First-principles data

- rhombohedral LaAlO3 (#167), Si at the Al position neighboring N at the O position, charge state +1, C1 symmetry: DFT-r2SCAN average distance between the defect Si atom and 5 neighboring O atoms 1.818 angstrom, nitrogen–silicon bond distance in the defect center 1.835 angstrom, net spin magnetic moment 1 μ_B